compound  space group  case  method  remark  magnetization M [μ_B/atom]
TaCo4Ga3 (100)  I4/mmm, no. 139  6.1 Å slab  r2SCAN  -  0.4
MnCo5Ga4 (110)  P4/mmm, no. 123  4.0 Å slab  PBEsol  -  0.8
Mn2CoO6  P-31m, no. 162  nanosheet, 1-layer slab  rev-vdW-DF2+SOC  doubtful: the run may have ended in a false, metastable or unconverged electronic or spin state  0.6
NbV3Te8  R-3m, no. 166  nanosheet, 1-layer slab  r2SCAN+rVV10  -  0.3